Simulation summary

Ti3Mo2Al (P4/mmm), at 8 GPa
functional: HSE06 hybrid DFT
D(E) averaged from about 0.2 eV below to about 0.2 eV above E_F: 0.658 states/eV per atom

Mn₂Fe₂Pd₃ (Imm2, No. 44), [100], [010] shear strain component = +4.5%
functional: DFT (PBEsol)
remark: doubtful
net magnetic moment μ: 0.13 μB per atom